Computed values

| Crystal | Symmetry | Case | Functional | Remark | Result |
|---|---|---|---|---|---|
| β-gallium sesquioxide | - | pair made of C replacing O and N replacing O, charge 0, spin 1/2, on the O site with 3 Ga at a mean 1.87 Å and the O site with 3 Ga at a mean 1.87 Å, about Cs symmetry, nucleus: Ga with 3 O at 1.83 to 1.84 Å and 1 N at 1.97 Å, 2.75 Å from the atom with the most spin, mean of 2 alike | DFT-HSE06 | this charge is never the stable one; the isotropic part lacks core polarization | ⁶⁹Ga A-tensor eigenvalue of least magnitude 161 MHz; intermediate-magnitude principal value of the ⁶⁹Ga hyperfine tensor 162 MHz; ⁶⁹Ga principal hyperfine coupling constant (largest in magnitude) 198 MHz |
| IGZO | R3m, no. 160 | interstitial Ti | DFT-r2SCAN | the spin is unsure; a lower state may be missing; the guest may have taken a host atom's site | number of singly occupied orbitals in the +4 charge state 0.0 |
| monoclinic zirconium(IV) oxide | - | Cl replacing O, charge 0, spin 1/2, on the O site with 3 Zr at a mean 2.09 Å, about C1 symmetry, nucleus: Zr with 7 O at 2.06 to 2.28 Å, 3.12 Å from the atom with the most spin | DD-PBE0 on HSE06 geometries | - | spin-up minus spin-down electron count in the atom's Voronoi cell 0.170 electrons |
| clean (100) surface of MgO | - | surface Mg atom (bonded to 5 O, and to O of the adsorbate; 0.1 Å above the adsorbate-free surface's top heavy atom) beside intact adsorbed MeOH, surface coverage 0.71 nm⁻² | HSE06 ΔSCF on r²SCAN+rVV10 geometries | - | E_B(Mg 2p3/2) − E_B(substrate Mg 2p3/2) 0.64 eV |
| gaseous ReOF2⁺ | - | triplet, cation of: difluorooxorhenium | ωB97X-D3(BJ) | a ground state's spin is unsure | Re Hirshfeld charge 1.23 e; O Hirshfeld charge -0.07 e; Hirshfeld net atomic charge on each fluorine -0.08 e; Hirshfeld spin density on Re 1.85; Hirshfeld spin density on O -0.08; Hirshfeld spin population per F atom 0.12 |
| polar Pca2₁ Hf0.5Zr0.5O2 with cation-site fractions of 6.25% Ga and 6.25% Ta | - | fully relaxed, one Hf14Zr14Ga2Ta2O64 SQS, uniform switching through the tetragonal P4_2/nmc structure | DFT-PBEsol | the same calculation in r2SCAN+rVV10 missed its lab check; real films switch at far lower fields | intrinsic coercive field for forward switching, from the steepest slope of the energy path 9.7 MV/cm; theoretical intrinsic coercivity from the steepest slope of the polarization-reversal path, backward 10.4 MV/cm |
| HfF4 (100) | - | reaction Hf* + 4 F* + Sn(acac)2(g) → Hf vacancy + HfF3(acac)(g) + SnF(acac)(g) at a top Hf atom (originally bonded to 6 F), 1.52 nm² supercell | ωB97M-V//r²SCAN+rVV10 | r2SCAN+rVV10 missed its lab check on which materials etch | net reaction energy per atom removed 3.16 eV |
| CH3CH2NHCH3 adsorbed on Ru(0001) | - | - | detailed balance with unit sticking on r²SCAN+rVV10//rev-vdW-DF2 | the same calculation in rev-vdW-DF2 missed its lab check on binding energies | log10 of the desorption rate constant in s⁻¹ at 200 °C 0.7; log10 of the desorption rate constant in s⁻¹ at 300 °C 3.6; log10 of the desorption rate constant in s⁻¹ at 400 °C 5.5 |
| bare (-111) surface of the monoclinic polymorph of HfO2 | - | ordered monolayer of the phosphonic acid C6H6F9O3P (R-PO(OH)2 → RPO3H* + H*, R = 1H,1H,2H,2H-perfluorohexyl, H* on a surface anion), coverage 2.29 molecules nm⁻², 1 per surface cell | rev-vdW-DF2 | protons moved, so the layer isn't quite the equation's product | number of gauche defects in the tails 0 per cell; mean molecule–substrate bond count 3 per molecule; mean bond length between adsorbate O and surface Hf 2.17 Å |
| β-Si3N4 | P63/m | Mg on Si's site, charge 0, spin 1, about Cs symmetry, nucleus: N with 2 Si at 1.73 to 1.74 Å and 1 Mg at 1.98 Å, with the most spin | DFT-HSE06 | - | spin-up minus spin-down p occupation in the atom's PAW sphere 0.485 electrons |
| the gas-phase reaction Sn(hmds)2 + H2O → Sn(hmds)(OH) + SiMe3(NHSiMe3) | - | hmds: bis(trimethylsilyl)amido | ωB97M-V//PBE0-D3(BJ) | not checked against measurements | enthalpy change of the reaction at 298 K -29.3 kJ/mol; reaction free energy at 298 K and 1 bar -52 kJ/mol; reaction free energy at 500 K and 1 bar -69 kJ/mol; reaction free energy at 700 K and 1 bar -86 kJ/mol |
| rutile tin(IV) oxide | P4_2/mnm, no. 136 | Ta replacing Sn | r²SCAN with HSE06 band edges + a hydrogenic model with r²SCAN's band mass | spin-orbit coupling matters here, and is left out; less sure for a partly filled d or f shell; the host's gap may be too narrow; this method missed its lab check | (0/+) defect level above the top of the valence band 2.83 eV; (0/+) defect level below the bottom of the conduction band 0.02 eV |